Computed values

| Crystal | Case | Functional | Remark | Result |
|---|---|---|---|---|
| SiO₂(101) (α-cristobalite, 4.9 single silanols/nm²) | band of the O-H stretch of weakly hydrogen-bonded OH bonded to Si (the lower in wavenumber of 2 such; one mode per cell) at the reacting site before the step Hf-O-H* + ZrCl4 → Hf-O-ZrCl3* + HCl (earlier: HfCl4 binds at O-H and loses Cl as HCl, then H2O replaces the grafted group's Cl with OH, releasing HCl (three times)), 1.6 nm² per periodic cell | GGA-PBEsol | not checked against measurements | IR band intensity per simulation cell (electric field along the surface normal) 14 km/mol |
| otherwise hydrogen-terminated Si(110) surface | band of the wag of SiH2 bonded to Cl and Si (one mode per cell) at the reacting site before the step SiH2Cl* → SiH* + HCl(g) (at two bonded surface atoms (Si-SiH2Cl and Si-H)), 1.3 nm² per periodic cell | rev-vdW-DF2 | not checked against measurements | IR band intensity per simulation cell (electric field along the surface normal) 94 km/mol |
| (0001) surface of β-Si₃N₄ bearing 6.0 NH₂ and 6.0 NH per square nanometer | band of the bend of NH bonded to two Si (the lower in wavenumber of 2 such; one mode per cell) at the reacting site before the step N-H* + SiMe2(NMe2)2 → N-SiMe(NMe2)2* + CH4, 1.5 nm² per periodic cell | r2SCAN+rVV10 | not checked against measurements; less sure, as it couples to atoms that were held | IR band intensity per simulation cell (electric field along the surface normal) 0.1 km/mol |
| otherwise hydrogen-terminated Ge(110) surface | band of the bend of GeH bonded to three Ge (2 modes per cell) at the reacting site before the step AsH3(g) → AsH2* + H* (at two bonded surface atoms (bare Ge and bare Ge)), 1.4 nm² per periodic cell | GGA-PBEsol | not checked against measurements | IR band intensity per simulation cell (electric field along the surface normal) 1.2 km/mol |
| hydroxylated (0001) surface of α-Al₂O₃ at a bridging OH coverage of 15.3 nm⁻² | band of the Al-O stretch of OH bonded to two Al (mixed with the bend of OH bonded to two Al; 2 modes per cell) at the reacting site after the step O-H* + O-MoF5* → (O)2MoF4* + HF (earlier: MoF6 binds at O-H and loses F as HF), 1.4 nm² per periodic cell | GGA-PBEsol | not checked against measurements; the product may have lower forms; less sure, as it couples to atoms that were held; rough, from few k-points | in-plane IR intensity per cell (x + y) 210 km/mol |